First-principles data

α-cristobalite SiO2(101) slab bearing 4.9 single silanols (≡Si-OH) per square nanometer of surface, band of the antisymmetric N-C stretch of CH3 bonded to N (3 modes per cell) at the reacting site after the step Zn-O-H* + Hf(NMe2)4 → Zn-O-Hf(NMe2)3* + HNMe2 (earlier: ZnMe2 binds at O-H and loses Me as CH4, then H2O replaces the grafted group's Me with OH, releasing CH4), supercell cross-section 1.6 nm² by rev-vdW-DF2 (remark: the product may have lower forms) => mean length of the stretching bonds 1.460 Å